According to DFT-PBEsol, orthorhombic InGa2Sb3 (100) (space group Imm2, #44) (slab thickness = 6.6 Å) has an E_vac − E_VBM of 4.60 eV.